| formula | method | work of separation [J/m²] | shortest distance across [Å] | contact potential [eV] |
|---|---|---|---|---|
| ThRh3(110)/Pt2Si(112) stack, lattice match 3 | r²SCAN+rVV10 | 3.69 | 2.31 | -1.06 |
| tetragonal YSi2(001)/Ru(10-11) stack, lattice match 4 | r²SCAN+rVV10 | 4.58 | 2.26 | -0.519 |